ordered Sr0.5Ca0.5S (R-3m), ε_biax = +1% in the (10-10) plane
functional: r²SCAN
strain energy per atom: 1.622 meV/atom
⟨σ∥⟩ (tension positive): 1.107 GPa

VSiO2 (R-3m)
functional: PBEsol+DMFT
largest paramagnetic-state d-shell local moment at long times: 0.793 μB
largest instantaneous d-shell magnetic moment: 1.882 μB
quasiparticle mass renormalisation: 1.991

BaCO3 (R3m), -0.5% biaxial strain in the (0001) plane
functional: HSEsol
computed smallest direct gap: 6.475 eV
strain energy per atom: 0.294 meV/atom
⟨σ∥⟩ (tension positive): -0.524 GPa

AlBa2O3Br (P4/nmm)
functional: r2SCAN+D3(BJ)
εs: 13.7

HfTiS6 (Pm)
functional: rVV10
computed VBM–CBM gap: 0.64 eV

Nb-Mo-Al compound Nb3Mo3Al2 (R32)
functional: GGA-PBEsol
remark: doubtful
bulk resistivity at room temperature: 102.6 micro-ohm cm

Be6Te5O (P31m)
functional: r²SCAN
hole effective mass (harmonic mean over directions): 0.362 m_e
shear modulus (VRH average): 48.16 GPa
Young's modulus (Voigt–Reuss–Hill average): 117.8 GPa
maximum zone-centre vibrational frequency of the computational cell: 603.9 cm^-1
mixing enthalpy with respect to P63mc BeO and P63mc BeTe: 212.3 meV/atom
Hill-averaged Poisson ratio: 0.223

Ba3AsBr3 (Pm-3m)
functional: GGA-PBEsol
computed VBM–CBM gap: 0.78 eV